Simulation summary

r2SCAN gives the CoAg3Cu2 (11-20) surface (P3m1) (4.1 Å thick film) a surface formation energy of 1.26 J/m2.

PBEsol predicts that the HfNbMnCo (110) surface (F-43m) (4.3 Å thick film) has a density of states within about 0.2 eV of the Fermi energy of 1.197 states/eV per atom, a spin polarization around the Fermi energy of -19.16 % and a highest spin moment of any atom of 1.121 μB.

HSE06+D3(BJ) predicts that neutral H_i in Al2Se3 (aluminum selenide) (P3m1) (45-atom host supercell, Se-rich regime) (remark: doubtful: it includes the strain energy of another functional's geometry) has an E_form of 1.34 eV.

r2SCAN+SOC predicts that neutral V_La (site 1 of 2) in La3Cu4Zn7 (C2/m) (28-atom supercell) has a density of states within about 0.4 eV of the Fermi energy of 0.505 states/eV per atom.

HSE06 predicts that a (11-20) film of SrHgO2 (roughly 12 Å in thickness, outermost Hg sites occupied by Zn) has a computed electronic band gap of 3.76 eV.

PBEsol gives the Zr2VC (11-20) surface (P63/mmc) (6.4 Å thick film) a workfunction of 3.03 eV.

PBEsol gives La6CoRhC8 (P-1) a density ρ of 6.738 g/cc, an average nearest-neighbor distance ⟨d_NN⟩ of 1.891 angstrom, an a-axis length of 5.718 angstrom, a unit-cell edge length b of 5.747 angstrom, a c of 8.587 angstrom and an average bond length from Co to its 2 closest atoms of 1.807 angstrom.

r2SCAN predicts that neutral V_In in Zr3Co2In3 (P31m) (24-atom supercell) has a density of states within about 0.4 eV of the Fermi energy of 0.616 states/eV per atom.

LDA predicts that Ca2Cu2Sn (C2/c) (remark: doubtful: it includes the strain energy of another functional's geometry) has a heat of formation of -0.36 eV atom⁻¹.

HSE06 gives Cd_In (site 2 of 3) in ZnIn3AsSe4 (P1) (substitution level 1/12) (remark: doubtful: it includes the strain energy of another functional's geometry) a substitutional energy of 1.49 eV.

vdW-DF-cx predicts that Cu4Ge2SeSTe4 (Cm) has a density of states within about 0.4 eV of the Fermi energy of 0.307 states/eV per atom.

PBEsol predicts that the MgPd5Ag4 (110) surface (P4/mmm) (8.9 Å thick film) has a density of states within about 0.2 eV of the Fermi energy of 0.426 states/eV per atom.

HSE06 predicts that LiVOsSn (F-43m) has an atomic volume of 14.6 Å3/atom.

HSE06 predicts that O substituting for B in NbB2 (P-3m1) (1 in 36) has a density of states within about 0.4 eV of the Fermi energy of 0.274 states/eV per atom.

PBEsol predicts that CsAgCdTe2 (I-4m2) has a CBM effective mass of 0.14 m_0.

r2SCAN gives the TmFe2Si2 (100) surface (I4/mmm) (3.9 Å thick film) (remark: doubtful) a workfunction of 4.18 eV.

PBEsol predicts that Bi substituting for Te (site 2 of 2) in CaIn2Te4 (Cccm) (1 in 16) has a substitutional energy of 1.48 eV.

HSEsol+SOC predicts that Sc6RuP2 (P-62m) has a density of states within about 0.2 eV of the Fermi energy of 0.924 states/eV per atom.

PET-OMAD-S (machine-learned potential) gives Mg_Zn in SrCa2Zn2 (P4/mbm) (substitution level 1/12) a substitutional energy of 0.44 eV.

r2SCAN+SOC gives the NbIr (100) surface (Pmma) (20.5 Å thick film) a workfunction of 4.26 eV.

vdW-DF predicts that the (11-20) surface of Sr2ScBiO6 (R-3) (8.7 Å film) has a CBM depth below vacuum of 4.44 eV.

rev-vdW-DF2 gives Cl substituting for Se in cinnabar-type HgSe (P3221) (1 in 12) a substitutional energy of -0.23 eV.

OFR2 predicts that Zr_Nb in YNbO4 (yttrium niobate) (P2/c) (substitution level 1/4) has a total magnetic moment per cell of 1 μB and a highest spin moment of any atom of 0.197 μB.

HSE06 gives neutral V_Si (next to 2 Ge and 2 Si) in SiGe (P21/m) (48-atom supercell) a computed largest eigenvalue gap in the neighborhood of the Fermi level of 0.248 eV and a computed E_gap (HOMO-LUMO) of 0.000 eV. Experimentally, Si0.5Ge0.5 (alloy, amorphous) has an optical gap of 1.45 eV (film, hydrogenated a-Si,Ge:H, about 50 at.% Ge, glow discharge, Tauc plot).